Computed values

Crystal  Space group  Functional  Result
Co(SO4)2  P1  r2SCAN+U  elastic constant (C24) -1.5 GPa; elastic constant (C25) -6.1 GPa; elastic constant (C26) -1.2 GPa; elastic constant (C34) 7.4 GPa; elastic constant (C35) -4.6 GPa; elastic constant (C36) -2.7 GPa
H4LiN2Rb  Pnma  r2SCAN+rVV10  elastic constant (C11) 34.1 GPa; elastic constant (C12) 12.5 GPa; elastic constant (C13) 22.2 GPa; elastic constant (C22) 57.4 GPa; elastic constant (C23) 15.2 GPa; elastic constant (C33) 34.4 GPa
L21 Co2GeTi  -  r²SCAN  elastic constant (C11) 286 GPa; elastic constant (C12) 156 GPa; elastic constant (C44) 132 GPa
ordered AlSb0.5P0.5  P-4m2  r2SCAN+rVV10  elastic constant (C11) 133 GPa; elastic constant (C12) 28.3 GPa; elastic constant (C13) 52.7 GPa; elastic constant (C33) 108 GPa; elastic constant (C44) 50.5 GPa; elastic constant (C66) 27.7 GPa